DFT results

## ZrVO4F (C2/m)
DFT (LDA) results
calculated maximum gap around the Fermi energy: 2.576 eV
calculated ε(lowest unoccupied) − ε(highest occupied): 2.576 eV

## Ni4Pd6RuFe (C2/m, #12)
DFT-r2SCAN results
V/N: 13.4 Å³ per atom

## AgLiTl2I2Cl2 (Pmm2, #25)
DFT-r2SCAN results
calculated energy band gap: 2.31 eV

## NiPt2 (I4/mmm, #139)
rVV10 results
net magnetization: 0.51 μB per atom

## MnKCl3 (P4/mbm, #127), (100)-oriented surface, 10.3 Å slab
BLYP results
remark: not the ground state
net magnetization: 1.00 μB per atom

## Ga2ZnAg4Ca (R-3m, #166)
DFT-PBEsol results
lowest zone-centre optic mode frequency (negative when imaginary): 40.41 1/cm

## GaCrTa6 (Pm-3, #200)
DFT-PBEsol results
B0: 201 GPa

## Ga2Ru4Sc3Hf3 (I4/mmm, #139)
DFT-r2SCAN results
V/N: 17.2 Å³ per atom